Compound  Case  Method  Al-Al bond length (min) [Å]  Maximum Al–Al bond length [Å]  Substrate–adsorbate bond distance d(Al–Cl) [Å]  Substrate–adsorbate bond distance d(Al–Ta) [Å]
clean Al(111) surface  surface Al atom (bonded to 6 Al, and to Cl and Ta of the adsorbate; 0.4 Å above the adsorbate-free surface's top heavy atom) beside intact adsorbed TaCl5, surface coverage 0.91 nm⁻²  r2SCAN+rVV10  2.79  2.90  2.32  3.13